Computed values

| Formula | Symmetry | Method | net magnetization [μB per atom] |
|---|---|---|---|
| NbRhPd2 | I4/mmm | DFT-r2SCAN | 0.00 |
| CsSc<sub>3</sub>Te<sub>4</sub> | R-3m, No. 166 | DFT-r2SCAN | 0.00 |
| lanthanum oxybromide | I4/mmm, No. 139 | DFT-r2SCAN | 0.00 |
| SiAsSe | C2, No. 5 | r2SCAN+rVV10 | 0.00 |